* VTa2NbO8 (space group Cmm2), +2% biaxial strain in the (001) plane: DFT (PBEsol) net magnetic moment μ 0.25 Bohr magnetons per atom
* WReS3Te (space group P3m1), on the lattice of VReS3Te: PBE+D3(BJ) net magnetic moment μ 0.04 Bohr magnetons per atom